DFT results

r2SCAN gives Mg2Zn2SiN4 (space group Pbca, no. 61) an E_f of -0.75 eV/atom.
r2SCAN+U predicts that CoPd2ZrO6 (space group P-1, no. 2) has an E_f of -1.64 eV/atom.
r2SCAN predicts that Nb5Ru4B (space group I4/mmm) (no spin) has an E_f of -0.31 eV/atom.
r2SCAN gives spinel AlV2O4 (space group Fd-3m, no. 227) an E_f of -2.83 eV/atom.
r2SCAN+U gives CuMoO3 (space group R-3c) an E_f of -1.46 eV/atom.
r2SCAN gives Ba2CuZrN3 (space group P4/mmm, no. 123) an E_f of -1.03 eV/atom.
r2SCAN+rVV10 gives FeSc2TaS6 (space group P63/mcm, no. 193) an E_f of -1.46 eV/atom.
r2SCAN+rVV10 gives YInN2 (space group R-3m, no. 166) an E_f of -1.03 eV/atom.